First-principles data

With r²SCAN ΔSCF, we obtain for Ga on a lattice site paired with Zn on a lattice site in diamond cubic Si (Fd3̄m) (charge -1, atom: Ga with 3 Si at 2.37 Å and 1 Zn at 2.88 Å, part of the defect) (remark: such values missed their lab check, which had only other elements; one k-point can split like atoms by about 0.3 eV) an initial-state Ga 2p binding-energy shift with respect to the Ga_Si defect with charge -1 of 0.78 eV.

Calculations on wurtzite GaN with Zn on 6.25% of the cation sites and W on 2.08% of the cation sites (stress-free, one quasi-random Ga44Zn3WN48 cell, single domain) with HSE (remark: not checked against measurements) yield a stiffness tensor element c11 of 351 GPa, a stiffness tensor element c12 of 131 GPa, a stiffness tensor element c13 of 96 GPa, a stiffness tensor element c33 of 370 GPa and a stiffness tensor element c44 of 94 GPa.

With HSE06 on r²SCAN+rVV10 geometries, we obtain for polar orthorhombic (Pca21) Hf0.5Zr0.5O2 ((111) film at +1% biaxial strain, one quasi-random Hf16Zr16O64 cell, lowest unconstrained path found for polarization reversal in 32 formula units) a computed band-gap energy (at the transition state) of 5.7 eV.

Calculations on a surface Si atom (bonded to H, 4 Ni and Si; 0.1 Å above the adsorbate-free surface's top heavy atom) beside reacted SiH4 (split into SiH3 (on Ni and Si) and H (on Si)) on bare Pnma-NiSi(010) (shortest cell edge along b) (coverage 0.89 per nm²) with r²SCAN+rVV10 (remark: the thin slab distorts; the surface is metastable, as it has a lower form; other products may be lower) yield a d_Si-H of 1.50 Å, a min. Si-Ni bond distance of 2.27 Å, a distance from Si to its farthest bonded Ni neighbor of 2.45 Å and a Si–Si bond length of 2.47 Å.